Simulation summary

Cr8Ta3Ti [P3m1] by r2SCAN -> formation energy 0.07 eV per atom
SnLa4PSe2 [P2/m] by r2SCAN+rVV10 -> field gradient Vzz (Sn) -1.00 ×10²¹ V/m², field gradient's asymmetry (Sn) 0.29, field gradient Vzz (P) 0.72 ×10²¹ V/m², field gradient's asymmetry (P) 0.63
In4Ca5Ge [P4/mmm] by r2SCAN -> formation energy -0.57 eV per atom
Ra4LiSb3O12 [Im-3m] by r2SCAN -> nearest neighbours (Sb–O) 1.91 Å, nearest neighbours (Li–O) 2.28 Å, nearest neighbours (Ra–O) 2.96 Å
PdSc2Ge [P21/m] by r2SCAN -> shear modulus 52.7 GPa, Young's modulus 135 GPa, Poisson ratio 0.28, density 5.83 g/cm³, hydrostatic bulk modulus 100 GPa, universal anisotropy index 0.64
Al3CuPd4La2 [P-4m2] by r2SCAN -> bulk modulus 103 GPa
TiLaSi2O7 [C2] by r2SCAN+U -> mean electron effective mass 15.00 electron masses
C12H8B2Br2O2 [P21/c] by HSE06 -> calculated band gap 3.46 eV
Zn3Mg8Sr3 [Immm] by r2SCAN -> permittivity at 633 nm (ε1) -16, permittivity at 633 nm (ε2) 14
HfScAs2 [I41/amd] by r2SCAN (remark: metallic, and in good metals electrons carry most of the heat) -> bulk over shear modulus 1.59, longitudinal sound speed 5.18 km/s, transverse sound speed 3.03 km/s, mean sound speed 3.36 km/s, Debye temperature 369 K, minimum lattice thermal conductivity 0.85 W/(m K)
Rh8Co [I4/mmm] by r2SCAN -> log moment slope with log volume 2.50, hydrostatic bulk modulus 266 GPa
Sr2InBi4 [I4/mmm] by r2SCAN+rVV10 -> mean Bader charge (Sr) 1.36 e, mean Bader charge (In) -0.11 e, mean Bader charge (Bi) -0.65 e
Sc6Mg7 [R-3m] by r2SCAN -> mean Bader charge (Sc) 0.74 e
PdPtCuGa [Pmmm] by r2SCAN -> unscreened plasma energy of free electrons 4.53 eV, least unscreened plasma energy over polarisations 3.64 eV, plasmonic quality −ε1/ε2 at 633 nm 0.31, sunlight absorbed by an opaque piece 37 %, daylight through a 10 nm film 23 %, mean interband ε2 from 800 to 2500 nm 47
LaCo4Si4 [I4/m] by r2SCAN -> states at the Fermi level per eV per atom of its element (La 5d) 0.33, states at the Fermi level per eV per atom of its element (La 4f) 0.055, states at the Fermi level per eV per atom of its element (Co 3d) 0.33, states at the Fermi level per eV per atom of its element (Si 3p) 0.14
VW2MnB4 [Pmm2] by r2SCAN -> quadrupole coupling size (Mn) 10.0 MHz, highest NQR line (Mn) 2.71 MHz